r2SCAN+rVV10 gives the band of the antisymmetric deformation of CH3 bonded to Al (6 modes per cell) at the reacting site after the step O-SiMe3* + [AlMe2(OiPr)]2 → O-Al2Me3(OiPr)2* + SiMe4 (earlier: SiMe3(NMe2) binds at O-H and loses NMe2 as HNMe2) on α-cristobalite SiO2(101) with 4.9 single silanols per nm² (1.6 nm² cell) (remark: such values missed their lab check in r2SCAN+rVV10; the product may have lower forms) a harmonic vibrational frequency of the band's lowest mode of 1435 cm⁻¹ and a maximum harmonic wavenumber among the band's modes of 1457 cm⁻¹.